Computed values

Formula & Case & Functional & Remark & log10 k_des (k_des in s⁻¹) for the gaseous product at 250 °C & Base-10 logarithm of the reactive sticking coefficient, 250 °C \\
\hline
amorphous SiO₂ film surface with an areal OH density of 4.1/nm² & reaction O-H* + Ru(EtCp)2 → O-Ru(EtCp)* + EtCpH (Ru(EtCp)2 = bis(ethylcyclopentadienyl)ruthenium) at a full inhibitor layer of trimethoxy(phenyl)silane (bound by SiPh(OMe)3 + H* → SiC8H11O2* + CH4O; 2.1 per nm²), 1.45 nm² periodic slab, gas held at 10 Pa & transition-state theory on r2SCAN+rVV10 & not checked against measurements; one patch of a glass that a learned potential made; the slab has a lower form; with estimated vibrations & 12.6 & -28.1 \\